First-principles data

| Formula | System | Functional | d(O_ads–Ir_surf), shortest [Å] | Longest oxygen-carbon bond length in the adsorbate [Å] | Carbon–hydrogen bond length in the adsorbate [Å] | Oxygen–hydrogen bond length in the adsorbate [Å] |
|---|---|---|---|---|---|---|
| HCOOH on the (111) surface of iridium precovered with 2.9 CH2CHCH2 species per nm² | periodic surface cell of 1.03 square nanometres | rev-vdW-DF2 | 2.27 | 1.31 | 1.10 | 1.04 |